Computed values

When B at the Σ11 symmetric tilt grain boundary of bcc Mo with boundary plane (113) and tilt axis [1-10] (one solute atom per 0.99 nm²) is calculated with r2SCAN (remark: not checked against measurements), the free-surface segregation energy from an interstitial site in bulk Mo (negative if bound), solute left where the cleavage finds it is -2.92 eV.

When O at the coincidence interface of Mo(110) with TiN(001) (one solute atom per 0.84 nm², matched at 12:10 surface cells, rotated by 26.2°, TiN strained by -1.9% and -4.1%) is calculated with r2SCAN (remark: not checked against measurements; an idealized interface, with no sites tried inside the TiN; the fracture surfaces are metastable), the E<sub>FS</sub>^seg, bulk Mo interstitial site to Mo fracture surface (negative if bound) is -4.43 eV.